Calculated properties

| formula | symmetry | functional | unscreened intraband plasma energy [eV] | smallest eigenvalue of the unscreened plasma frequency tensor [eV] | lowest plasmon energy [eV] | quasi-static Q_LSPR (−ε1/ε2) at 633 nm | absorptance averaged over the solar spectrum in the opaque limit [%] | T_vis of a 10 nm film [%] |
|---|---|---|---|---|---|---|---|---|
| BaMg10Zn2 | No. 69 | r²SCAN | 4.17 | 3.42 | 10.36 | 1.4 | 20 | 22 |